DFT results

Ni2PdSe4 in Fd-3m, cubic by DFT (r2SCAN) (remark: metallic, and in good metals electrons carry most of the heat) → K/μ 4.16, longitudinal sound velocity 4.38 km/s, v_t 1.87 km/s, mean sound velocity v_m 2.11 km/s, T_D 237 K, minimum lattice thermal conductivity 0.64 W m⁻¹ K⁻¹